Simulation summary

Compound, Space group, Case, Theory, Minimum Li–Li separation [Å]
Ga₂₂Li₂Ge₃, P1, middle pair, GGA-PBEsol, 3.982